First-principles data

Calculations on InFeRuNb [F-43m, #216] with AM05 yield an energy of formation of -0.13 eV/atom.

Calculations on K2HgSiSe4 [I-42m] with DFT-HSE06 yield a volume of 28.1 Å³/atom.

With r2SCAN+D3(BJ), we obtain for TiSHCl [R3m, #160] (+0.8% biaxial strain parallel to (0001)) a volume of 14.7 Å³/atom.

Calculations on AuCs<sub>5</sub>O<sub>2</sub>Te [P4/mmm, #123] with DFT-r2SCAN yield a volume of 39.3 Å³/atom.

With HISS, we obtain for NiTmGe [P6<sub>3</sub>/mmc, #194] (in the TmAuGe lattice) a theoretical band gap of 0.00 eV.

With DFT (LDA), we obtain for Ga<sub>2</sub>Ni<sub>4</sub>TaSc [P-6m2, #187] a theoretical band gap of 0.00 eV.

Calculations on Cu<sub>4</sub>Mg<sub>4</sub>CdCa [P-1, #2] with DFT (LDA) yield a density of states within about 0.2 eV of the Fermi level of 0.422 states/eV per atom.

With SCAN, we obtain for HfPtO4 [I41md] a hole mass (harmonic mean over directions) of 1.571 m_e.

With vdW-DF2, we obtain for ordered Ba<sub>0.5</sub>Ca<sub>0.5</sub>RuO<sub>3</sub> [P3m1, #156] (remark: doubtful: it includes the strain energy of another functional's geometry) an energy of formation of -2.06 eV/atom.

Calculations on Ir2InB [Cmcm] (-0.5% uniaxial strain along [010]) with DFT-PBEsol (remark: doubtful: the average over energy may be far from the value at the Fermi level itself, and can even change the other way) yield a density of states within about 0.2 eV of the Fermi level of 0.312 states/eV per atom.

Calculations on MgHgBeS<sub>3</sub> [Imm2, #44] with DFT-PBEsol yield a mean electron mass of 0.20 m_e.

Calculations on ordered SiS<sub>0.5</sub>Se<sub>1.5</sub> [Cm, #8] with rVV10 yield a volume of 27.3 Å³/atom.

Calculations on PbSnGe<sub>2</sub> [Cc, #9] with DFT-r2SCAN yield an energy of formation of 0.15 eV/atom.

Calculations on CH<sub>4</sub>N<sub>2</sub>Se [Pmc2<sub>1</sub>, #26] (in the CH<sub>4</sub>N<sub>2</sub>S lattice) with r2SCAN+D3(BJ) (remark: doubtful: a control may not isolate what it is meant to, or may not be quite as described) yield a mean electron mass of 1.36 m_e.

Calculations on Rh<sub>2</sub>NpGe<sub>2</sub> [I4/mmm, #139] with r2SCAN+SOC yield a density of states within about 0.2 eV of the Fermi level of 0.664 states/eV per atom, a largest spin moment on one atom of 3.730 μB and a largest orbital moment on one atom, in size of 1.591 μB.

With DFT-HSE06, we obtain for SnCuNa<sub>2</sub>Cl<sub>6</sub> [R3, #146] (pressure: 1 GPa) a theoretical band gap of 0.00 eV.

With DFT-HSE06, we obtain for SrGeF [R-3m, #166] a bulk modulus of 58 GPa.

Calculations on YGaSnSi [P4/mmm] (+3% biaxial strain in the (110) plane) with HISS yield a theoretical band gap of 0.00 eV.

Calculations on PdCu<sub>3</sub>Co<sub>4</sub> [P-6m2, #187] with PBEsol+SOC yield a net moment of 0.88 μB/atom.

With rev-vdW-DF2, we obtain for HfSn<sub>2</sub>Cl<sub>8</sub> [C2/m, #12] a density of 3.701 g/cm³, a mean distance to the nearest neighbour of 2.515 Å, a lattice constant a of 12.01 Å, a lattice constant b of 9.059 Å, a lattice constant c of 6.116 Å and a β of the conventional cell of 109.4 °.

With DFT-r2SCAN, we obtain for Rh<sub>2</sub>Cr [Pnma, #62] a volume of 12.9 Å³/atom.

With DFT-PBEsol, we obtain for Al<sub>2</sub>SSe<sub>2</sub> [Cc, #9] a lowest optical phonon at the zone centre (negative if imaginary) of 66.25 cm⁻¹, a mean electronic relative permittivity of 5.819 and a long-wavelength refractive index (mean over directions) of 2.412.

With DFT-r2SCAN, we obtain for BiCsSSe [R3m, #160] (-0.8% biaxial strain parallel to (0001)) a theoretical band gap of 1.56 eV.

Calculations on BiRuPb<sub>2</sub>O<sub>6</sub> [Fm-3m, #225] with MACE-MPA-0 (machine-learned potential) yield a lowest optical phonon at the zone centre (negative if imaginary) of -215.8 cm⁻¹.